Simulation summary

With DFT-HSE06, we obtain for the (110) surface of thortveitite-type Ca2As2O7 (C2/m) (11.1 Å film) a mean distance to the nearest neighbour of 1.783 Å, a distance between the film's outermost nuclei of 9.965 Å and a shortest distance between two atoms of 1.655 Å. Calculations on the (110) surface of Mo2IrCo (P4/mmm) (7.6 Å film) with DFT-r2SCAN yield a mean distance to the nearest neighbour of 2.519 Å, a distance between the film's outermost nuclei of 5.692 Å and a shortest distance between two atoms of 2.417 Å.